* ordered Ag4Al1.5Ga1.5 (space group Pm), ordered Pm structure with 58% unlike-atom pairs: rMS-RPBEl (remark: doubtful: it includes the strain energy of another functional's geometry) formation energy per atom -0.06 eV atom⁻¹